DFT results

Compound  Case  Theory  Remark  Result
Cl-covered α-cristobalite SiO2(101) (Cl coverage = 4.9 nm⁻²)  Al atom (in C2H6Al; bonded to 2 C, and to Cl of the surface) of reacted AlMe3 (split into C2H6AlCl (with Cl from the slab, with no bond to the surface) and CH3 (on Si)), surface coverage 0.61 nm⁻²  HSE06 ΔSCF on r2SCAN+rVV10 geometries  its lab check passed, but had no case like this; its calibration, in a metal, may not carry over; other products may be lower  Al 2p3/2 binding energy (referenced to the vacuum level of the adsorbate-free surface, calibrated to one measured line) 79.34 eV
Pt(111) (clean surface)  Al atom (bonded to 9 Pt of the surface) of the adsorbed product of the step AlMe2* → AlMe* + Me* (earlier: AlMe3 monomer dissociates at its bond to Me), surface coverage 0.94 nm⁻²  RPBE ΔSCF on r2SCAN+rVV10 geometries  its lab check passed, but had no case like this; one Me had left the Al atom beforehand, which the equation doesn't show; the program warned about the relaxation's electronic state; its calibration, in a metal, may not carry over; the product may have lower forms  EB(Al 2p3/2) (EF = 0, calibrated to one experimental line) 72.80 eV
AlN(10-10) (clean surface)  surface Al atom (bonded to 3 N, and to C of the adsorbate; 0.2 Å above the adsorbate-free surface's top heavy atom) beside reacted hexafluorobutadiene (split into 3 × F (on Al) and C4F3 (on Al and N)), surface coverage 1.08 nm⁻²  PBEsol ΔSCF on r2SCAN+rVV10 geometries  its lab check passed, but had no case like this; its calibration, in a metal, may not carry over; other products may be lower  Al 2p3/2 binding energy (referenced to the vacuum level of the adsorbate-free surface, calibrated to one measured line) 77.86 eV
bare Al(111)  surface Al atom (bonded to 9 Al, and to O of the adsorbate; level with the adsorbate-free surface's top heavy atom; one of 2 alike) beside reacted NO (split into N (on Al) and O (on Al)), coverage 0.91 per nm²  RPBE ΔSCF on r2SCAN+rVV10 geometries  its lab check passed, but had no case like this; other products may be lower  EB(Al 2p3/2) (EF = 0, calibrated to one experimental line) 73.06 eV; Al 2p3/2 relative binding energy (substrate line set to zero) 0.42 eV
amorphous Al2O3 with 7.2 OH per nm²  surface Al atom (bonded to 5 O, and to O of the adsorbate; 1.9 Å below the adsorbate-free surface's top heavy atom) beside intact adsorbed SiPh(OMe)3, coverage 0.45 per nm²  r2SCAN ΔSCF on r2SCAN+rVV10 geometries  its lab check passed, but had no case like this; one small patch, and a learned potential made the glass; the surface is metastable, as it has a lower form; its calibration, in a metal, may not carry over  Al 2p3/2 binding energy (referenced to the vacuum level of the adsorbate-free surface, calibrated to one measured line) 79.98 eV
TiN(111), with a full layer of NH in the places of the next N  Al atom (bonded to 2 C and Cl, and to N of the surface) of intact adsorbed AlMe2Cl, coverage 1.08 per nm²  r2SCAN ΔSCF on r2SCAN+rVV10 geometries  its lab check passed, but had no case like this; an idealized termination; its calibration, in a metal, may not carry over; a bond of the surface opens  EB(Al 2p3/2) (EF = 0, calibrated to one experimental line) 73.06 eV
Pd(111) (clean surface)  Al atom (in C2H5Al; bonded to C, and to 3 Pd of the surface) of reacted AlEt3 (split into C2H5Al (on Pd) and 2 × C2H5 (on Pd)), surface coverage 0.95 nm⁻²  PBEsol ΔSCF on r2SCAN+rVV10 geometries  its lab check passed, but had no case like this; its calibration, in a metal, may not carry over; other products may be lower  EB(Al 2p3/2) (EF = 0, calibrated to one experimental line) 72.30 eV